Simulation summary

Compound; Space group; System; Functional; Remark; Result
TiNb5Cr2C4; Pm; -; DFT-r2SCAN; -; density of states within about 0.4 eV of the Fermi energy 0.540 states/eV per atom
Al2SrSi2(11-20) surface; P-3m1, no. 164; 8.4 Å thick; WC; -; E_vac − E_CBM 3.24 eV
Cu3Al; Pmmn; (100) surface, 8.5 Å film; revPBE; doubtful: it includes the strain energy of another functional's geometry; surface energy per unit area 1.14 J m⁻²
AlGaP2(11-20) surface; P3m1, no. 156; 7.7 Å thick; PBE+D3(BJ); doubtful: it includes the strain energy of another functional's geometry; surface energy per unit area 1.02 J m⁻²
HfGeO4; Cmmm; (100) surface, 6.5 Å film; DFT-PBE; -; valence band maximum below the vacuum level 8.17 eV
W2Ta; Fmmm, no. 69; -; DFT-r2SCAN; doubtful: it includes the strain energy of another functional's geometry; enthalpy of formation -0.06 eV per atom
bcc Au(110) surface; -; 7.0 Å thick; DFT-PBEsol; -; density of states within about 0.2 eV of the Fermi energy 0.323 states/eV per atom
ScP(11-20) surface; P63/mmc, no. 194; 3.7 Å thick; DFT-r2SCAN; -; E_vac − E_CBM 4.27 eV
GaIn2As2Sb(11-20) surface; P3m1, no. 156; 8.6 Å thick; DFT-PBEsol; -; surface energy per unit area 0.42 J m⁻²
Ga2AlIn5P3Sb5; Pm, no. 6; -; SevenNet-l3i5 (machine-learned potential); -; "longitudinal sound velocity vl (polycrystalline) 3.758 km s⁻¹; transverse sound velocity vt of the polycrystalline aggregate 1.981 km s⁻¹; ΘD (elastic) 211.9 K"
SnSi5Ge10; Imm2, no. 44; -; DFT (LDA); doubtful: it includes the strain energy of another functional's geometry; enthalpy of formation 0.05 eV per atom
NiCo2Si6(100) surface; I4/mmm, no. 139; 5.6 Å thick; DFT-PBE; -; density of states at the Fermi level 0.431 states/eV per atom
Zn2Na2O3; P21/c, no. 14; neutral point defect V(Zn), supercell size: 28 atoms, reference: pure elements; DFT-PBEsol; -; ΔEf 4.77 eV
AlGa2InO6; Cm, no. 8; -; DFT-PBE; doubtful: the cell and its end members may not have kept one structure; mixing energy relative to Ga3AlO6 and In3AlO6 in the Cm structure -12.67 meV/atom
SnCSi(11-20) surface; P3m1, no. 156; 7.3 Å thick; DFT-PBEsol; -; surface energy per unit area 1.56 J m⁻²
hcp Ru(0001) surface; P63/mmc, no. 194; 12.7 Å thick; r2SCAN+SOC; -; density of states within about 0.2 eV of the Fermi energy 0.945 states/eV per atom
AuCoGeSi; Pmn21, no. 31; -; RPBE; doubtful: it includes the strain energy of another functional's geometry; enthalpy of formation 0.10 eV per atom
NbSe2; P63/mmc, no. 194; sheet, 1 ML; PET-MAD-S 1.6 (machine-learned potential); doubtful: it includes the strain energy of another functional's geometry; enthalpy of formation -0.96 eV per atom
Ga5As4Sb; R3m; (11-20) surface, 4.1 Å film; SevenNet-0 (machine-learned potential); -; surface energy per unit area 0.37 J m⁻²
β-ZrNCl; -; neutral point defect Zr(i), 24-atom simulation cell; PBE+D3(BJ); doubtful: the moment doesn't fit the electron count, so bands are partly filled on this k-mesh; "total magnetization of the cell 2.222 Bohr magnetons; highest spin moment of any atom 1.029 Bohr magnetons"
SnSiO4; Pmn21, no. 31; -; PET-OMAD-S+D3(BJ) (machine-learned potential); -; atomic volume 9.8 Å³ per atom
As4P3Br3; Cm, no. 8; sheet, 2-layer slab; HSE06@PBE; doubtful; valence band maximum below the vacuum level 5.55 eV
MoSi2C3; P3m1, no. 156; point defect P(C) (site 1 of 6), on 1 of 24 sublattice sites; PET-MAD-S 1.6 (machine-learned potential); -; ΔE_sub -0.39 eV
NbHfSe4; P2/m, no. 10; sheet, 2-layer slab; PBE+D3(BJ); -; work function 5.01 eV